Calculated properties

gaseous Si(OMe)3(OtBu), name: (tert-butoxy)trimethoxysilane by ωB97X-D3(BJ) -> center-to-ligand d_min(Si–O) 1.622 angstrom, max. central atom-ligand distance d(Si-O) 1.633 angstrom, min ∠O-Si-O 107 °, widest O–Si–O angle 115 °